SevenNet-0 (machine-learned potential) predicts that Cd_{Sn} (4-fold site) in orthorhombic Ca2Pt4ZnSn3 (space group #21) (substitution level 1/9) (remark: doubtful) has a substitution energy of 0.59 eV.